Calculated properties

- pristine Rh(111), surface Rh atom (bonded to 9 Rh, and to C of the adsorbate; 0.1 Å above the adsorbate-free surface's top heavy atom) beside the adsorbed product of the step SiMe3* → SiMe2* + Me* (earlier: SiMe3(NMe2) dissociates at its bond to NMe2), surface coverage 1.01 nm⁻²: r2SCAN ΔSCF on r2SCAN+rVV10 geometries (remark: its lab check passed, but had no case like this; the product may have lower forms) E$_{B}$(Rh 3d5/2) (E$_{F}$ = 0, calibrated to one experimental line) 307.12 eV, Rh 3d5/2 CLS relative to the substrate component -0.10 eV, Rh 3d5/2 core-level shift excluding final-state screening, relative to the same line of the substrate -0.33 eV, relaxation contribution to the Rh 3d5/2 chemical shift with respect to the substrate peak 0.23 eV